r²SCAN+DMFT at 600 K with a fixed double counting predicts that Fe$_{5}$Pd (P4/mmm, No. 123) (double counting: fixed, bands: r2scan, kelvin: 600) has a relative resistivity variation (assumed scattering rate 1/τ → 0.1/τ) of 6 %, a DMFT-calculated S²/ρ in the PM phase at 600 K of 0.2 μW/(cm K²) and a paramagnetic DMFT electronic thermal conductivity at 600 K of 16.4 W/m·K.

r²SCAN+DMFT at 600 K with a fixed double counting gives Co$_{12}$P$_{7}$Zr$_{2}$ (P$\bar{6}$, No. 174) a relative resistivity variation (assumed scattering rate 1/τ → 0.1/τ) of 29 % and a paramagnetic DMFT electronic thermal conductivity at 600 K of 5.3 W/m·K.